Calculated properties

crystal	symmetry	functional	result
IrCo$_{3}$TaW	R3m, No. 160	PBEsol	average volume per atom 12.9 Å³/atom
CaZrO3	P4/mbm	rigid-ion Morse (force field)	lowest zone-center optical phonon frequency (negative if imaginary) -27.91 1/cm